We ran r²SCAN on ordered SnS0.2Te0.8 (space group Imm2) (biaxial ε∥ = +1.5%, (100) plane) and found that its ΔE vs. the undeformed cell is 2.807 meV/atom and its average of the two in-plane principal stresses (tension taken as positive) is 0.935 GPa. We ran PET-OMat-S (machine-learned potential) on Pt4GeTe5 (space group R-3m) (biaxial ε∥ = +1.2%, (11-20) plane) and found that its ΔE vs. the undeformed cell is 2.421 meV/atom and its average of the two in-plane principal stresses (tension taken as positive) is 1.388 GPa.